La2YNi (P4mm), (110) surface, 7.4 Å film / HSE / work function: 2.69 eV
MoV6 (R-3), (11-20)-oriented surface, thickness t = 16.7 Å / r²SCAN / work function: 4.16 eV
Hf6AgSb2, (10-10) film, about 13 Å thick (on the ordered crystal's own axes), with Sc for the outermost Hf / r²SCAN / work function: 3.67 eV
AgAl2SiSr (Imm2), (100)-oriented surface, thickness t = 8.4 Å / HSE / work function: 3.70 eV
Pd5ScZn4 (P4/mmm), (110)-oriented surface, thickness t = 4.5 Å / AM05 / work function: 3.88 eV
Ge2IrTi2 (P4/mnc), (100)-oriented surface, thickness t = 12.8 Å / GGA-PBEsol / work function: 3.97 eV
Pt3Ti, (100) surface slab, thickness of about 8 Å, with substitution of the outermost Pt by Ir / HSE (remark: doubtful: this k-mesh is coarse for a metal) / work function: 4.65 eV
NbPtSSeTe2, isolated sheet / r²SCAN (remark: doubtful) / work function: 4.55 eV